We ran r2SCAN meta-GGA on an O atom (bonded to 2 In and 1 Ga; 3.13 Å from the defect) at interstitial H (charge -1; as a hydroxyl; nearest metals Ga at 2.4 Å, Ga at 2.6 Å, Zn at 2.9 Å, In at 2.9 Å and Zn at 3.0 Å) in InGaZnO$_4$ in the amorphous phase (remark: such values missed their lab check; a learned potential made the glass; it may ionize in a larger cell; metals trap two of the electrons, and in HSE06 such forms are almost never as stable as charge +1; includes a lasting rearrangement of the glass) and found that its oxygen-17 quadrupolar coupling C_Q is 4.86 MHz and its electric field gradient asymmetry parameter is 0.66.
When an O atom (bonded to 4 Ga at 1.94 to 2.13 Å) in Ga$_2$O$_3$ in the amorphous phase (no defects, quench #4) is calculated with LAK on r²SCAN geometries (remark: such values missed their lab check; a learned potential made the glass), the oxygen-17 quadrupolar coupling C_Q is -2.98 MHz.
When an O atom (bonded to 3 Ga at 1.88 to 2.08 Å) in In-Ga-O in the amorphous phase (In:Ga at. ratio 1:1) (no defects, quench #1) is calculated with LAK on r²SCAN geometries (remark: such values missed their lab check; a learned potential made the glass), the oxygen-17 quadrupolar coupling C_Q is 5.96 MHz.
When an O atom (bonded to 3 In; 3.81 Å from the defect) at an O vacancy holding one H (charge +1; as H on metal; the missing O was bonded to 4 In; nearest metals In at 2.0 Å, In at 2.1 Å, In at 2.2 Å, In at 2.8 Å and In at 3.7 Å) in amorphous In-Ga-Zn-O (In:Ga:Zn = 4:1:1) is calculated with HSE06 on r²SCAN geometries (remark: such values missed their lab check; a learned potential made the glass), the oxygen-17 quadrupolar coupling C_Q is 5.05 MHz.
When an O atom (bonded to 2 In and 2 Zn; 2.90 Å from the defect) at an O vacancy holding two H (charge +2; as one H on metal and a hydroxyl; the missing O was bonded to 3 In and 1 Zn; nearest metals Zn at 1.9 Å, In at 2.2 Å, In at 2.2 Å, In at 2.7 Å and Zn at 3.3 Å) in In-Zn-O in the amorphous phase (In:Zn at. ratio 1:1) is calculated with HSE06 on r²SCAN geometries (remark: such values missed their lab check; a learned potential made the glass; the structure isn't a minimum in HSE06; the sign means little, as η is near 1), the oxygen-17 quadrupolar coupling C_Q is 1.22 MHz.
When an O atom (bonded to 2 In and 2 Zn; 2.94 Å from the defect) at an O vacancy holding one H (charge +1; as H on metal; the missing O was bonded to 2 In and 2 Zn; nearest metals Zn at 2.0 Å, In at 2.2 Å, In at 2.2 Å, Zn at 2.5 Å and Zn at 3.5 Å) in amorphous In-Ga-Zn-O (In:Ga:Zn = 2:1:1) is calculated with LAK on r²SCAN geometries (remark: such values missed their lab check; a learned potential made the glass), the oxygen-17 quadrupolar coupling C_Q is -1.88 MHz.
We ran r2SCAN meta-GGA on an O atom (bonded to 2 In, 1 Ga and 1 Zn; 2.76 Å from the defect) at interstitial H (charge +1; as a hydroxyl; nearest metals Zn at 2.2 Å, Zn at 2.6 Å, In at 2.6 Å, In at 2.7 Å and In at 2.8 Å) in amorphous In-Ga-Zn-O (In:Ga:Zn = 4:2:3) (remark: such values missed their lab check; a learned potential made the glass) and found that its oxygen-17 quadrupolar coupling C_Q is 3.30 MHz and its electric field gradient asymmetry parameter is 0.81.
We ran HSE06 on r²SCAN geometries on an O atom (bonded to 2 In, 1 Ga and 1 Zn; 3.15 Å from the defect) at interstitial H (charge -1; as a hydroxyl; nearest metals Zn at 2.5 Å, In at 2.7 Å, Ga at 2.8 Å, In at 2.8 Å and In at 3.0 Å) in amorphous In-Ga-Zn-O (In:Ga:Zn = 1:3:2) (remark: such values missed their lab check; a learned potential made the glass; metals trap two of the electrons, and in HSE06 such forms are almost never as stable as charge +1; includes a lasting rearrangement of the glass) and found that its oxygen-17 quadrupolar coupling C_Q is 3.87 MHz.
We ran r2SCAN meta-GGA on an O atom (bonded to 1 In and 2 Ga; 2.04 Å from the defect) at interstitial H (charge -1; as a hydroxyl; nearest metals Ga at 2.5 Å, In at 2.7 Å, Ga at 3.2 Å, In at 3.2 Å and Ga at 3.5 Å) in amorphous In-Ga-Zn-O (In:Ga:Zn = 2:2:1) (remark: such values missed their lab check; a learned potential made the glass; it may ionize in a larger cell; metals trap two of the electrons, and in HSE06 such forms are almost never as stable as charge +1; includes a lasting rearrangement of the glass) and found that its oxygen-17 quadrupolar coupling C_Q is 3.51 MHz and its electric field gradient asymmetry parameter is 0.49.
When an O atom (bonded to 4 In; 2.90 Å from the defect) at an O vacancy holding two H (charge +2; as one H on metal and a hydroxyl; the missing O was bonded to 2 In, 1 Ga and 1 Zn; nearest metals Ga at 1.9 Å, Zn at 2.4 Å, In at 2.7 Å, In at 3.0 Å and In at 3.7 Å) in amorphous In-Ga-Zn oxide (In:Ga:Zn = 3:2:1) is calculated with LAK on r²SCAN geometries (remark: such values missed their lab check; a learned potential made the glass; the sign means little, as η is near 1), the oxygen-17 quadrupolar coupling C_Q is 2.45 MHz.